{"formula": "low-density amorphous InGaZnO4 (5.24 g/cm³)", "case": "Ga atom (bonded to 4 O; 3.77 Å from the defect) at an O vacancy (charge 0; the missing O was bonded to 2 In, 1 Ga and 1 Zn; nearest metals Ga at 1.6 Å, Zn at 1.7 Å, In at 2.5 Å, In at 3.2 Å and Ga at 3.8 Å)", "xc": "r²SCAN", "remark": "such values missed their lab check; a learned potential made the glass", "⁷¹Ga quadrupole coupling C_Q (eQV_zz/h) [MHz]": -5.5, "asymmetry parameter of the nuclear quadrupole interaction": 0.68}